When substitutional rhenium on the hafnium site in Hf₂Ge [I4/mcm, no. 140] (1 in every 16 substituted) is calculated with r2SCAN+SOC (remark: doubtful: it includes the strain energy of another functional's geometry), the substitution energy is 1.52 eV.

We ran HLE16 on Cl substituting for F (next to 1 Mg and 2 Mn) in MgMnF4 [P21/c] (1 in 24) and found that its net spin magnetization integrated over the cell is 0.000 μB and its maximum spin magnetic moment on a single atom is 4.742 μB.

When a neutral silicon vacancy (site 10 of 13) in Ge₂Si₁₃C [Cm, no. 8] (32-atom cell, μi = μi(pure element)) is calculated with AM05 (remark: doubtful: it includes the strain energy of another functional's geometry), the E_f is 2.45 eV.

We ran DFT-HSE06 on Rb₆Zr₃S₂F₁₆ [P1, no. 1] (two solute atoms near each other) (remark: doubtful: it includes the strain energy of another functional's geometry) and found that its defect–defect interaction energy (negative if attractive) is -3.099 eV.